Simulation summary

With DFT-r2SCAN, we obtain for Na₄OsH₆ (space group R3̄c) a mean onsite force constant of the sodium atoms of 45 N/m, a mean onsite force constant of the osmium atoms of 439 N/m and a mean onsite force constant of the hydrogen atoms of 74 N/m.
With HSE06+SOC, we obtain for holes in ZnGa2TeSe3 (space group P1) a S (300 K, doping 1e+18 cm⁻³) of 425 μV K⁻¹, a S (300 K, doping 1e+19 cm⁻³) of 238 μV K⁻¹, a S (300 K, doping 1e+20 cm⁻³) of 100 μV K⁻¹ and a S (300 K, doping 1e+21 cm⁻³) of 48 μV K⁻¹.
With r2SCAN+SOC, we obtain for AgIn₃As₂S₂ (space group P4̄m2) (remark: The undoped crystal's own electrons and holes change the coefficient by 10 μV/K or more up to 10¹⁸ per cm³ at 300 K, up to 10¹⁹ at 600 K and up to 10²⁰ at 900 K, and the second set's often at heavier doping and lower temperature too. Those values, of which some even have their sign reversed, hang on the gap, and on giving electrons and holes the same relaxation time. r2SCAN usually makes a gap too narrow. HSE06 gives these bands a gap of 0.66 eV) an intrinsic S at room temperature (DOS scattering model) of -283 μV K⁻¹, an intrinsic S at T = 600 K (DOS scattering model) of -125 μV K⁻¹ and an intrinsic S at T = 900 K (DOS scattering model) of -83 μV K⁻¹.
With DFT-r2SCAN, we obtain for K₂U₃O₈(TeO₃)₂ (space group P1̄) an ε(0) of 15.5.
Calculations on ZnGaAlS₄ (space group I4̄) with DFT-r2SCAN yield a volume of 20.9 Å³/atom.
Calculations on La₃MgAlS₇ (space group P6₃) (temp. 300 K) with DFT-r2SCAN yield a κ_ph ∥ a of 1.8 W/m-K, a lattice thermal conductivity along the b axis of 1.8 W/m-K and a lattice thermal conductivity along the c axis of 2.9 W/m-K.
Calculations on Ti₃Nb₂C₄ (space group C2/m) with DFT-r2SCAN yield a phonon free energy F_ph(50 K) of 76 meV/atom, a phonon free energy F_ph(100 K) of 76 meV/atom, a phonon free energy F_ph(200 K) of 70 meV/atom, a phonon free energy F_ph(298 K) of 58 meV/atom, a phonon free energy F_ph(600 K) of -14 meV/atom and a phonon free energy F_ph(1000 K) of -163 meV/atom.
With HSE06+SOC, we obtain for holes in Cs2SiS3 (space group C2/m) (remark: The holes are so heavy that they may hop rather than move in bands, which the calculation assumes) a S (900 K, doping 1e+18 cm⁻³) of 803 μV K⁻¹, a S (900 K, doping 1e+19 cm⁻³) of 604 μV K⁻¹, a S (900 K, doping 1e+20 cm⁻³) of 406 μV K⁻¹ and a S (900 K, doping 1e+21 cm⁻³) of 208 μV K⁻¹.
Calculations on Cd₄Te₂SeS (space group I4̄2m) with r2SCAN and r2SCAN+rVV10 (remark: signs depend on the cell's orientation) yield an electro-optic coefficient r41 of -4.15 pm/V and an electro-optic coefficient r63 of -3.92 pm/V.
Calculations on p-type carriers in PdGa (space group P2₁3) with r2SCAN+SOC (remark: The undoped crystal's own electrons and holes change the coefficient by 10 μV/K or more up to 10²¹ per cm³ at 300 K, up to 10²¹ at 600 K and up to 10²¹ at 900 K, and the second set's often at heavier doping and lower temperature too. Those values hang on the overlap, and on giving electrons and holes the same relaxation time. HSE06 gives these bands no gap) yield a S (600 K, doping 1e+18 cm⁻³) of 16 μV K⁻¹, a S (600 K, doping 1e+19 cm⁻³) of 16 μV K⁻¹, a S (600 K, doping 1e+20 cm⁻³) of 16 μV K⁻¹ and a S (600 K, doping 1e+21 cm⁻³) of 17 μV K⁻¹.
Calculations on CB electrons in AgPt₂Se₃ (space group P3̄m1) with r2SCAN+SOC (remark: The undoped crystal's own electrons and holes change the coefficient by 10 μV/K or more up to 10¹⁸ per cm³ at 300 K, up to 10¹⁹ at 600 K and up to 10²⁰ at 900 K, and the second set's often at heavier doping and lower temperature too. Those values hang on the gap, and on giving electrons and holes the same relaxation time. r2SCAN usually makes a gap too narrow. HSE06 gives these bands a gap of 0.55 eV) yield a S (900 K, doping 1e+18 cm⁻³) of -195 μV K⁻¹, a S (900 K, doping 1e+19 cm⁻³) of -198 μV K⁻¹, a S (900 K, doping 1e+20 cm⁻³) of -207 μV K⁻¹ and a S (900 K, doping 1e+21 cm⁻³) of -98 μV K⁻¹.
With r2SCAN+SOC, we obtain for CB electrons in Cd₂GeAs₄ (space group Pnma) (remark: The undoped crystal's own electrons and holes change the coefficient by 10 μV/K or more up to 10¹⁸ per cm³ at 600 K and up to 10¹⁹ at 900 K, and the second set's often at heavier doping and lower temperature too. Those values hang on the gap, and on giving electrons and holes the same relaxation time. r2SCAN usually makes a gap too narrow. HSE06 gives these bands a gap of 0.66 eV) a S (300 K, doping 1e+18 cm⁻³) of -321 μV K⁻¹, a S (300 K, doping 1e+19 cm⁻³) of -153 μV K⁻¹, a S (300 K, doping 1e+20 cm⁻³) of -87 μV K⁻¹ and a S (300 K, doping 1e+21 cm⁻³) of -18 μV K⁻¹.
Calculations on CuAlTeS (space group Cc) with r2SCAN+SOC yield an intrinsic carrier concentration at 900 K of 1.2e+15 cm⁻³.
With r2SCAN+U, we obtain for chromium antimonate (space group Cmmm) an average phonon frequency of the Cr atoms of 320 1/cm, an average phonon frequency of the Sb atoms of 243 1/cm and an average phonon frequency of the O atoms of 493 1/cm.
With r2SCAN+U+rVV10 and HSE06, we obtain for MoOF3 (space group Cm) (remark: signs depend on the cell's orientation) a piezoelectric stress constant (e11) of 1.98 C/m², a piezoelectric stress constant (e12) of -0.18 C/m², a piezoelectric stress constant (e13) of 2.08 C/m², a piezoelectric stress constant (e15) of -1.48 C/m², a piezoelectric stress constant (e24) of 0.01 C/m² and a piezoelectric stress constant (e26) of -0.10 C/m².
Calculations on Ga4SnS7 (space group Pc) with DFT-HSE06 yield an electronic part of the relative permittivity (ε_el) of 5.35, an index of refraction of 2.31, an optical birefringence of 0.108, a below-bandgap Fresnel reflectance of 0.157 and an electronic polarizability of 39.8 Å³ per formula unit.
Calculations on Cu2MoO5 (space group C2/m) with r2SCAN and HSE06 yield a wavenumber ν̃ of the most intense IR line of 878 1/cm, an integrated intensity of the strongest infrared absorption band of 1197 km/mol, a sum of infrared (IR) band intensities of 5346 km/mol and a highest infrared-active longitudinal optical mode frequency of 1002 1/cm.
With r2SCAN+rVV10, we obtain for Cs3Nb2Cl9 (space group P63/mmc) (remark: may be too low, without LO-TO splitting) a highest lattice vibrational frequency of 349 1/cm.
With HSE06+SOC, we obtain for electrons in InBr3 (space group C2/m) a S (900 K, doping 1e+18 cm⁻³) of -635 μV K⁻¹, a S (900 K, doping 1e+19 cm⁻³) of -439 μV K⁻¹, a S (900 K, doping 1e+20 cm⁻³) of -260 μV K⁻¹ and a S (900 K, doping 1e+21 cm⁻³) of -114 μV K⁻¹.
Calculations on CB electrons in CsNaTiO₃ (space group Cmcm) with HSE06+SOC yield a S (900 K, doping 1e+18 cm⁻³) of -731 μV K⁻¹, a S (900 K, doping 1e+19 cm⁻³) of -532 μV K⁻¹, a S (900 K, doping 1e+20 cm⁻³) of -336 μV K⁻¹ and a S (900 K, doping 1e+21 cm⁻³) of -150 μV K⁻¹.
With r2SCAN+SOC, we obtain for SrCa₂PN (space group P4/mmm) (remark: The undoped crystal's own electrons and holes change the coefficient by 10 μV/K or more up to 10¹⁸ per cm³ at 900 K, and the second set's often at heavier doping and lower temperature too. Those values hang on the gap, and on giving electrons and holes the same relaxation time. r2SCAN usually makes a gap too narrow. HSE06 gives these bands a gap of 1.17 eV) an intrinsic S at T = 600 K (DOS scattering model) of -147 μV K⁻¹ and an intrinsic S at T = 900 K (DOS scattering model) of -151 μV K⁻¹.
With r2SCAN+SOC, we obtain for CB electrons in magnesium sulfide (space group R3m) a S (300 K, doping 1e+18 cm⁻³) of -330 μV K⁻¹, a S (300 K, doping 1e+19 cm⁻³) of -149 μV K⁻¹ and a S (300 K, doping 1e+20 cm⁻³) of -40 μV K⁻¹.
With DFT-r2SCAN, we obtain for Pr₃Si₂S₈Cl (space group C2/c) (remark: has imaginary modes) a lowest phonon frequency ω_min (imaginary shown as negative) of -22 1/cm, a highest lattice vibrational frequency of 576 1/cm and a highest LO phonon frequency at Γ of 576 1/cm.
Calculations on MnB₂S₄O₁₆ (space group P2₁/c) with r2SCAN+U yield a per-axis rms displacement of Mn atoms from equilibrium at 0 K of 0.048 Å, a per-axis rms displacement of B atoms from equilibrium at 0 K of 0.054 Å, a per-axis rms displacement of S atoms from equilibrium at 0 K of 0.044 Å and a per-axis rms displacement of O atoms from equilibrium at 0 K of 0.065 Å.
With DFT-r2SCAN, we obtain for LaIrSi (space group P213) a resistivity ρ at 300 K of 58.0 μΩ-cm.
With r2SCAN and r2SCAN+rVV10, we obtain for monoclinic germanium arsenide (space group C2/m) an ε(0) of 13.9.
Calculations on cinnabar-type mercury selenide with r2SCAN+rVV10 yield a mean onsite force constant of the mercury atoms of 95 N/m and a mean onsite force constant of the selenium atoms of 109 N/m.
Calculations on Rb₂LiRhBr₆ (space group P3̄m1) with r2SCAN+rVV10 (remark: without LO-TO splitting) yield a highest optical phonon frequency at Γ of 308 1/cm.
With r2SCAN+SOC, we obtain for CB electrons in silver aluminum selenide (space group P4₂/m) a S (900 K, doping 1e+18 cm⁻³) of -602 μV K⁻¹, a S (900 K, doping 1e+19 cm⁻³) of -405 μV K⁻¹, a S (900 K, doping 1e+20 cm⁻³) of -223 μV K⁻¹ and a S (900 K, doping 1e+21 cm⁻³) of -117 μV K⁻¹.
With HSE06+SOC, we obtain for p-type carriers in CaCdSn (space group P6̄2m) a S (600 K, doping 1e+18 cm⁻³) of -90 μV K⁻¹, a S (600 K, doping 1e+19 cm⁻³) of -89 μV K⁻¹, a S (600 K, doping 1e+20 cm⁻³) of -62 μV K⁻¹ and a S (600 K, doping 1e+21 cm⁻³) of 37 μV K⁻¹.
Calculations on linnaeite (tricobalt tetrasulfide) (temp. 300 K) with DFT-r2SCAN yield a wavenumber below which vibrational modes carry 50% of the heat current of 78 1/cm and a wavenumber below which vibrational modes carry 90% of the heat current of 183 1/cm.
Calculations on p-type carriers in lithium tetrafluoroantimonate (space group P2₁3) with HSE06+SOC (remark: The holes are so heavy that they may hop rather than move in bands, which the calculation assumes) yield a S (900 K, doping 1e+18 cm⁻³) of 845 μV K⁻¹, a S (900 K, doping 1e+19 cm⁻³) of 646 μV K⁻¹, a S (900 K, doping 1e+20 cm⁻³) of 448 μV K⁻¹ and a S (900 K, doping 1e+21 cm⁻³) of 246 μV K⁻¹.